DFT results

- intermetallic Ba4ZnIn2 (I4/mmm, tetragonal): r2SCAN cell parameter a 8.483 Å, c-axis lattice parameter 8.241 Å
- MoTaS2Se2 (P3m1, trigonal), substitutional Sb impurity at the Se site (site 1 of 4), substitution level 1/12: r2SCAN+D3(BJ) cell parameter a 3.323 Å, c-axis lattice parameter 25.28 Å, average bond length at the dopant site (3 nearest neighbors) 2.765 Å, ΔV/V (per-atom volumes) 0.953 %
- 1T-titanium(IV) selenide, substitutional Au impurity at the Ti site, substitution level 1/9: r2SCAN+D3(BJ) cell parameter a 3.553 Å, c-axis lattice parameter 6.004 Å, average bond length at the dopant site (6 nearest neighbors) 2.619 Å, ΔV/V (per-atom volumes) 0.367 %
- Ga2Al3P2Sb3 (Cm): r2SCAN cell parameter a 7.180 Å, lattice parameter b 4.158 Å, c-axis lattice parameter 17.22 Å, crystal density 4.224 g/cm^3, ⟨dNN⟩ 2.484 Å, average distance d_avg from Al to the 4 nearest atoms 2.561 Å
- CaCu4As2 (calcium copper arsenide) (R-3m, rhombohedral): r2SCAN cell parameter a 4.120 Å, c-axis lattice parameter 22.65 Å
- D019 Co3Mo, substitutional W impurity at the Co site, substitution level 1/18: r2SCAN cell parameter a 5.099 Å, c-axis lattice parameter 4.137 Å, average bond length at the dopant site (12 nearest neighbors) 2.588 Å, ΔV/V (per-atom volumes) 2.603 %
- Y2C3N6 (C2/m, monoclinic), substitutional Al impurity at the C site (site 1 of 2), substitution level 1/9: HSE06 cell parameter a 14.42 Å, lattice parameter b 3.763 Å, c-axis lattice parameter 5.251 Å, ΔV/V (per-atom volumes) 1.078 %
- InGa6P2As5 (Imm2), Al substituting for Ga (site 5 of 6), 1 in 12: r2SCAN cell parameter a 4.001 Å, lattice parameter b 4.008 Å, c-axis lattice parameter 39.79 Å, average bond length at the dopant site (4 nearest neighbors) 2.425 Å, ΔV/V (per-atom volumes) 0.074 %